Computed values

Calculations on Rh(C2H4)(ads) → Rh(ads) + C2H4(ads) on Rh(100) with r2SCAN+rVV10//rev-vdW-DF2 (remark: this method puts whole depositions too far uphill) yield a reaction energy relative to isolated adsorbed species, without coadsorbate interactions of 0.07 eV.